{"compound": "Pb7Hg3S10", "space_group": "C2/m", "method": "r²SCAN+rVV10", "ΔEf [eV atom⁻¹]": -0.52}